crystal	space group	system	method	remark	result
transition state of H2PO4⁻-mediated Si-N bond scission in Si(CH3)3-NHSiH3 (a SiCN cluster model) in aqueous solution	-	3 further explicit waters, etchant at 1 mol/L, direct path with no adduct; at this point: Si-O forms and Si-N breaks	ωB97M-V/SMD//B3LYP-D4	-	Si-N Wiberg bond order (bond to the leaving group) 0.53; intrinsic atomic orbital charge on the central Si 1.49 e; intrinsic atomic orbital charge on the leaving N -0.92 e; Si-O Wiberg bond order (forming bond) 0.08
HCHO* → CH2* + O* on Mo(110) already carrying 6.2 × 10¹⁴ I adatoms/cm²	-	slab area 1.12 × 10⁻¹⁴ cm² per cell	harmonic transition-state theory on r2SCAN+rVV10//rev-vdW-DF2	the same calculation in rev-vdW-DF2 missed its lab check on clean surfaces' barriers	log10 of the forward rate constant in s⁻¹ (200 °C) 10.2; log10 of the forward rate constant in s⁻¹ (300 °C) 10.8; log10 of the forward rate constant in s⁻¹ (400 °C) 11.2; log10 of the backward rate constant in s⁻¹ (300 °C, per site at unit coverages) -6.5
a single Mo adatom at a B step (with a triangular microfacet) of Zr(0001)	-	-	PBEsol	the same calculation in r2SCAN+rVV10 missed its lab check on metal adatoms; the adatom is metastable, as it's lower once it enters or rearranges the surface	adsorption energy at the step's foot, from the free atom (negative if bound) -6.257 eV
surface reaction Ir(hfac)(CO)2* -> Ir(CF3C(O)CC(CF3)O)(CO)2* + H* over the (211) facet of Ir precovered with 4.4 Al per nm²	-	1.82 nm² cell, hfac: hexafluoroacetylacetonate	r2SCAN+rVV10//rev-vdW-DF2	the same calculation in rev-vdW-DF2 missed its lab check on clean surfaces' barriers; the barrier may be too high, as the path starts above the reactants' lowest state	energy of the transition state relative to the gas-phase reactant -4.99 eV
gas-phase protolysis MnCp2 + HBr → MnCpBr + CpH	-	-	r2SCAN-D4//ωB97X-D3(BJ)	the same calculation in ωB97M-V missed its lab check on activation energies; a ground state's spin is unsure	activation enthalpy at 298 K (from separated reactants, sextet path) -5.3 kJ/mol
hydroxylated α-cristobalite SiO2(101) (single silanols, 4.9 OH/nm²)	-	reaction O-WF5* + AcOH → O-WF4(OAc)* + HF (co-reactant's ligand exchange; following O-H* + WF6 → O-WF5* + HF; the grafted W is bonded to one O of the surface), simulation box cross-sectional area: 1.63 nm2	r2SCAN+rVV10	-	zero-point correction to the activation barrier (from the adsorbed state) -0.05 eV; zero-point correction to the transition-state energy (relative to the separated reactants) -0.01 eV; zero-point correction to the adsorption energy before reaction 0.04 eV; zero-point correction to the reaction energy (from the separated reactants to the separated products) -0.10 eV
diamond-cubic Ge	Fd-3m	Pt substitutional, at the measured lattice, charge -1, spin 1/2, about Cs symmetry, nucleus: Ge with 4 Ge at 2.44 to 2.45 Å, 4.02 Å from the atom with the most spin, mean of 2 alike	HSE06	sensitive to the k-mesh; rough, as it's sensitive to the k-mesh; the isotropic part lacks core polarization	principal ⁷³Ge hyperfine value (smallest in size) -15.3 MHz; principal ⁷³Ge hyperfine value (middle in size) -16.0 MHz; principal ⁷³Ge hyperfine value (largest in size) -22.6 MHz
gas-phase oxygen transfer Ir(C2H4)(acac) + N2O → IrO(C2H4)(acac) + N2	-	acac: acetylacetonate	ωB97X-D3(BJ)	-	activation entropy at 298 K and 1 bar (from separated reactants, triplet path) -146.0 J/(mol K); zero-point contribution to the activation enthalpy (from separated reactants, triplet path) -5.2 kJ/mol
diamond cubic Si	Fd-3m	interstitial Co, charge 0, spin 1/2, about D3d symmetry, nucleus: Si with 1 Co at 2.33 Å and 4 Si at 2.33 to 2.43 Å, 2.33 Å from the atom with the most spin, mean of 6 alike	HSE06	not HSE06's ground state; the isotropic part lacks core polarization	isotropic ²⁹Si hyperfine coupling a 13.3 MHz; axial ²⁹Si hyperfine coupling b (A∥ = a + 2b) -0.52 MHz
hexagonal La2O3	P-3m1	Si incorporated on the La sublattice, net magnetization 1 μB (q = 0), 0 μB (q = -1), metastable geometry for q = 0	HSE06	one charge is never the lowest (negative U); the host also self-traps holes; such barriers missed their lab check, and real ones can be far lower	Marcus capture barrier (hole capture at charge -1) 0.93 eV
splitting of surface-bound AlH(CH3)2 into surface-bound Al(CH3)2 and H on the Al/Co-terminated (110) face of CoAl already carrying 17.6 adsorbed cobalt atoms per square nanometer	-	slab area 0.91 × 10⁻¹⁴ cm² per cell	RPBE//rev-vdW-DF2	may include the slab's own magnetism; no saddle, as the path falls straight to the products; a reactant or product has no intact minimum; further bonds break past the saddle	energy of the proposed path's top relative to the gas-phase reactant -0.15 eV
zircon-type ZrSiO4	-	vacancy–Y defect pair (V_O–Y_Zr), charge -1, atom: O with 1 Si at 1.61 Å, 1 Zr at 2.20 Å and 1 Y at 2.24 Å, 2.2 Å from the defect	r2SCAN	the vacancy's electrons may be shared out unevenly	Bader charge of O (ground state) -1.50 e; change in the Bader charge of O (from the perfect crystal) -0.02 e